DFT results

r²SCAN run on rhombohedral Sc2TlP (No. 166) finished: resistivity times mean free path along worst axis = 23.3 ×10⁻¹⁶ Ω m²
r²SCAN run on Ti6Mo2Zn (C2/m) finished: states at the Fermi level per eV per atom of its element (Ti 3d) = 0.92, states at the Fermi level per eV per atom of its element (Mo 4d) = 0.47, states at the Fermi level per eV per atom of its element (Zn 3d) = 0.022
r2SCAN+U run on Sr2U2O7 (Imma) finished: electrons per atom (filled shells, U 6d) = 1.6, band centre from the valence band top (filled shells, U 6d) = -4.12 eV, electrons per atom (filled shells, U 5f) = 2.6, band centre from the valence band top (filled shells, U 5f) = -1.64 eV, electrons per atom (filled shells, O 2p) = 4.8, band centre from the valence band top (filled shells, O 2p) = -3.02 eV
r²SCAN run on tetragonal ZnBeS2 (No. 115) finished: hole mass (in the ab plane) = 0.63 m_e, hole mass (along c) = 0.75 m_e
r²SCAN run on CaSc3In4 (R-3m) finished: nearest neighbours (Sc–In) = 3.07 Å, nearest neighbours (Ca–In) = 3.15 Å
r²SCAN run on trigonal CsTlHfF6 (No. 149) finished: distance to the next valence band = 1.37 eV
HSE run on orthorhombic Rb2BeMnS4 (No. 70) finished: theoretical least direct gap = 1.47 eV
r²SCAN run on tetragonal La2VPt3Si4 (No. 115) finished: electrons per atom (filled shells, Pt 5d) = 8.9, band centre from the Fermi level (filled shells, Pt 5d) = -4.23 eV, electrons per atom (filled shells, Si 3p) = 2.9, band centre from the Fermi level (filled shells, Si 3p) = -3.55 eV
r²SCAN run on Sc4MgCuGa2 (R-3m) finished: unscreened plasma energy of free electrons = 2.69 eV, least unscreened plasma energy over polarisations = 2.62 eV, lowest plasmon = 13.53 eV, sunlight absorbed by an opaque piece = 47 %, daylight through a 10 nm film = 24 %, width of hyperbolic range = 0.00 eV
r²SCAN run on tetragonal Ag6MgS4 (No. 137) finished: hole mass (in the ab plane) = 0.70 m_e, hole mass (along c) = 2.8 m_e
r²SCAN run on tetragonal LaYV2O8 (No. 119) finished: volume = 14.2 Å³/atom
r²SCAN run on hexagonal Ti3Rh2Pd3 (No. 189) finished: mean Bader charge (Ti) = 1.50 e, mean Bader charge (Rh) = -1.23 e, mean Bader charge (Pd) = -0.68 e